IGZO (R3m), Au_In, ordered model, q = +2, n_def = 1×10²⁰ cm⁻³, T = 300 K, BTE-RTA without phonon-carrier scattering / r²SCAN + T-matrix and Boltzmann transport (remark: this method missed its lab check on dopants that give free carriers; the defect's scattering is probably a little low; the change in the bonds probably reaches beyond the atoms calculated; the real, disordered material conducts heat much less well) / phonon mean free path (MFP) at which cumulative κ reaches 50% of the total: 210 nm